orthorhombic La₂Ni₃ (Cmce, #64) was studied in DFT-r2SCAN, where its La-site Vzz equals 8.74 ×10²¹ V/m², its asymmetry parameter of the electric field gradient at La equals 0.32, its magnitude of the La quadrupole coupling constant equals 43.5 MHz and its highest nuclear quadrupole resonance frequency of lanthanum equals 9.23 MHz.
Within r2SCAN+rVV10, trigonal YbRe₂O₈ (P-3m1, #164) is found to have a Re-site Vzz of 13.5 ×10²¹ V/m², an asymmetry parameter of the electric field gradient at Re of 0.00, a magnitude of the Re quadrupole coupling constant of 634 MHz and a highest nuclear quadrupole resonance frequency of rhenium of 190 MHz.